First-principles data

compound; system; method; remark; result
fluorinated (0001) surface of α-Al₂O₃, with terminal and bridging F at 5.1 and 5.1 nm⁻² respectively; etch step *AlF2 + *O + HF(g) + H2O(g) → *AlF2-F + *O-H + H2O(g) (HF splitting its H-F bond over AlF2 and O, with H2O as the proton's relay), cell area 1.37 nm²; HSE06-D3(BJ)//r²SCAN+rVV10; "not checked against measurements; a barrierless path may exist; a better way to the gas may need less; a higher saddle may lie on the way; no saddle was found; other bonds change too; the product isn't quite the equation's"; activation barrier (from the start of the path) 1.79 eV
SiO₂(101) in the α-cristobalite structure, with 2.4 trimethylsilyl ether (OSiMe3) groups and 2.4 OH per nm²; reaction O-H* + InMe3 → O-InMe2* + CH4 (first ligand exchange), cell area 1.63 nm²; RPBE//r²SCAN+rVV10; r2SCAN+rVV10 missed its lab check on barriers; "activation barrier (from the adsorbed state) 0.64 eV; transition-state energy (relative to the separated reactants) 1.98 eV; reverse barrier (from the adsorbed products) 1.40 eV; overall barrier (largest rise from any state to a later one, desorption included) 1.98 eV"
otherwise hydrogen-terminated Si(001) 2x1 surface; "reaction PHC(CH3)3* → PH2* + CH2C(CH3)2(g) (β-hydride elimination; the group's β H atom goes to the P atom that bore the alkyl) at the two atoms of one dimer (Si-PHC(CH3)3 and Si-H), 2.36 nm² supercell"; RPBE//r²SCAN+rVV10; "not checked against measurements; a lower path may exist; a structure isn't fully relaxed"; "activation barrier 1.85 eV; reverse barrier (from the adsorbed products) 1.44 eV"
clean Ge(111)-(2×2) with adatoms; "reaction GeH3SiH3(g) → GeH2SiH3* + H* (dissociative adsorption; GeH2SiH3 goes to the Ge rest atom and H to the Ge adatom) at an adatom and the nearest rest atom (bare Ge and bare Ge), 1.66 nm² supercell"; r²SCAN+rVV10; "this method missed its lab check on barriers; a lower path may exist"; "activation barrier (from the adsorbed state) 0.68 eV; transition-state energy (relative to the separated reactants) 0.31 eV; reverse barrier 1.54 eV; overall barrier (largest rise from any state to a later one) 0.68 eV"
AlN(0001) with co-adsorbed H on surrounding sites; reaction C2H5* + H* → C2H6(g) (recombinative desorption) at two neighbouring top atoms (Al-C2H5 and Al-H), three out of four top-layer atoms carry H, 1.00 nm² simulation cell; HSE06-D3(BJ)//r²SCAN+rVV10; "r2SCAN+rVV10 missed its lab check on barriers; the saddle covers only part of the step"; "activation barrier 2.81 eV; overall barrier (largest rise from any state to a later one, desorption included) 2.96 eV"
bare Cu(111) surface; reaction Pt(MeCp)Me3 → Pt(MeCp)Me2* + Me* (dissociative adsorption), 0.88 nm² supercell; r²SCAN+rVV10; "this method missed its lab check on barriers; a higher saddle may lie on the way; crowded by its periodic images"; "activation barrier (from the adsorbed state) 0.12 eV; transition-state energy (relative to the separated reactants) -0.89 eV; overall barrier (largest rise from any state to a later one) 0.12 eV"
a-TiSi₂O₆; reaction Si-O + NH3 → Si-NH2 + H-O of one molecule with one Si-O bond, single site picked for low TS energy, d(Si–O) = 1.66 Å, attacked Si coordination 4 O, leaving O coordination 1 Si + 1 Ti, ∠Si–O–Ti = 142°; r²SCAN on r²SCAN+rVV10 geometries; "barely checked against measurements; a learned potential made the glass; other bonds change too; probably about 0.2 eV too low, to judge by coupled cluster on molecules; the search is unsure in glasses with a metal; the highest of 2 saddles; next to no barrier is left with zero-point energy"; activation barrier (from the molecule's lowest state beside the bond) 0.03 eV
4H-SiC(0001), with one H on each top Si atom; etch step (*C)3Si• + CCl4(g) → (*C)3SiCl + CCl3(g) (the dangling bond taking Cl from CCl4), 0.98 nm² cell; r²SCAN+rVV10; "this method missed its lab check on barriers; no saddle was found; on the hexagonally stacked one of this polytype's two terraces; semilocal DFT tends to lower or remove radicals' barriers"; "activation barrier (from the start of the path) 0.00 eV; overall barrier (largest rise from any state to a later one, desorption included) 0.27 eV"
β-Si3N4(0001) with 6.0 OH and 6.0 NH per nm²; "etch step (*N)Si(OH)3 + H2O(g) + H2O(g) → *NH + H2O(g) + Si(OH)4(g) (H2O breaking the last Si-N back bond, with a second H2O as the proton's relay; once the site has reacted with 2 H2O), 1.50 nm² cell"; HSE06-D3(BJ)//r²SCAN+rVV10 with a CCSD(T) cluster correction; "r2SCAN+rVV10 missed its lab check on barriers; a higher saddle may lie on the way; the reference surface relaxed to a lower form; the surface is metastable, as it has a lower form"; "activation barrier (from the adsorbed state) 2.20 eV; transition-state energy (relative to the separated reactants) 1.13 eV; reverse barrier (from the adsorbed products) 2.56 eV"
bare Ir(111) surface; "reaction NH2* → NH* + H* (ligand's decomposition on a metal; following NH3 → NH2* + H), 1.02 nm² supercell"; r²SCAN+rVV10; not checked against measurements; "activation barrier 1.09 eV; reverse barrier 1.17 eV"
monoclinic HfO₂(1̄11) hydroxylated to 2.3 terminal OH/nm² and 2.3 bridging OH/nm²; reaction OH* + NH3 → NH2* + H2O (surface group's replacement), cell area 1.31 nm²; HSE06-D3(BJ)//r²SCAN+rVV10; "not checked against measurements; no saddle was found; the barrier may be largely the molecule's release from another site"; activation barrier (from the adsorbed state) 2.14 eV
hydroxylated monoclinic ZrO2(001), with 7.5 bridging OH per nm²; etch step *Zr + *OH + HF(g) + NH3(g) → *Zr-F + H2O(g) + NH3(g) (HF turning OH into H2O, with NH3 as the proton's relay), 1.07 nm² cell; RPBE//r²SCAN+rVV10; "not checked against measurements; a higher saddle may lie on the way; a lower path may exist; the saddle covers only a later part of the step"; "activation barrier (from the start of the path) 0.30 eV; transition-state energy (relative to the separated reactants) -0.62 eV"
otherwise adsorbate-free GaP(001)-2×4 with cation–anion mixed dimers; "reaction AsH2C(CH3)3(g) + CH3* → AsHC(CH3)3* + CH4(g) (exchange with a surface group; the molecule's H atom bonds to the surface group's C atom, and the rest of the molecule stays on the surface) at a surface Ga atom, an adjacent P capped with H, A_cell = 2.36 nm²"; r²SCAN+rVV10; "not checked against measurements; the barrier may be largely the molecule's release from another site"; "activation barrier (from the adsorbed state) 1.84 eV; transition-state energy (relative to the separated reactants) 0.82 eV; reverse barrier (from the adsorbed products) 2.22 eV"
GaN(10-10), with one NH2 on each top Ga and one H on each top N; "etch step *Ga + *NH2 + HF(g) → *Ga-F + NH3(g) (HF turning NH2 into NH3; once the site has reacted with 1 HF), 0.99 nm² cell"; rev-vdW-DF2//r²SCAN+rVV10; "not checked against measurements; a barrierless path may exist; a higher saddle may lie on the way; a lower path may exist; the saddle covers only a later part of the step; the saddle may be that of another motion"; "activation barrier (from the start of the path) 1.25 eV; transition-state energy (relative to the separated reactants) 0.55 eV; overall barrier (largest rise from any state to a later one, desorption included) 1.25 eV"
a-Nb₂O₅; reaction Nb-O + CH3OH → Nb-OCH3 + H-O of one molecule with one Nb-O bond, for cleavage of one 3.39 Å bond selected for a low transition-state energy, where the attacked Nb has 5 O neighbors and the departing O has 2 Nb neighbors, with angles of 113° and 134° to the bond at that O; rev-vdW-DF2 on r²SCAN+rVV10 geometries; "barely checked against measurements; a learned potential made the glass; other bonds change too; probably about 0.2 eV too low, to judge by coupled cluster on molecules; the search is unsure in glasses with a metal; the attacked bond doesn't fully break"; activation barrier (from the molecule's lowest state beside the bond) 0.29 eV
Cl-terminated Si₀.₅Ge₀.₅(100)-(2×1) surface with one Cl per dimer atom; etch step (*Ge)(*Si)(*SiCl)GeCl + Cl(g) → (*Ge)(*SiCl)GeCl2 + *Si• (Cl• breaking the Ge-Si back bond, from the Ge side), at a site where one Ge atom starts bonded to Cl at 2.16, Si at 2.41, Si at 2.47, Ge at 2.44 Å, 1.22 nm² cell; HSE06-D3(BJ)//r²SCAN+rVV10 with a ωB97M-V cluster correction; "r2SCAN+rVV10 missed its lab check on barriers; one random arrangement of the alloy; other bonds change too; semilocal DFT tends to lower or remove radicals' barriers; the saddle may be that of another motion"; "activation barrier (from an intermediate) 0.59 eV; reverse barrier (from an intermediate) 1.46 eV; overall barrier (largest rise from any state to a later one) 0.59 eV"
H-covered InN(0001)-2×2 with N adatoms; "reaction Ga(CH3)3(g) + H* → Ga(CH3)2* + CH4(g) (exchange with a surface group; the molecule's C atom bonds to the surface group's H atom, and the rest of the molecule stays on the surface) at a surface N adatom, 1.30 nm² cell"; HSE06-D3(BJ)//r²SCAN+rVV10; not checked against measurements; "activation barrier (from an intermediate) 1.90 eV; transition-state energy (relative to the separated reactants) -0.48 eV; reverse barrier (from an intermediate) 1.82 eV"
fluorinated wurtzite ZnO(10-10), with 11.9 F per nm²; ligand transfer F* + Ga(NMe2)3 → NMe2* + GaF(NMe2)2, which hands NMe2 to a top Zn atom (originally bonded to 4 F and 1 O), 1.34 nm² cell; rev-vdW-DF2//r²SCAN+rVV10; "r2SCAN+rVV10 missed its lab check on barriers; a higher saddle may lie on the way; its electronic state is in doubt; the path was followed in a higher electronic state; the surface is metastable, as it has a lower form"; "activation barrier (from the adsorbed state) 1.56 eV; transition-state energy (relative to the separated reactants) -0.40 eV; reverse barrier (from the adsorbed products) 0.87 eV"
bare anatase TiO₂(101); reaction Sn(NMe2)4 → Sn(NMe2)3* + NMe2* (dissociative adsorption), cell area 1.16 nm²; r²SCAN+rVV10; "this method missed its lab check on barriers; crowded by its periodic images"; "activation barrier (from the adsorbed state) 0.14 eV; transition-state energy (relative to the separated reactants) -2.44 eV; reverse barrier 0.05 eV; overall barrier (largest rise from any state to a later one) 0.14 eV"
F-covered Ta(110) (3.3 F atoms per nm² on the terrace); etch step *TaOF + *F → TaOF2(g) (the Ta is an adatom, and takes F from the terrace), 1.23 nm² supercell; r²SCAN+rVV10; not checked against measurements; activation barrier 0.92 eV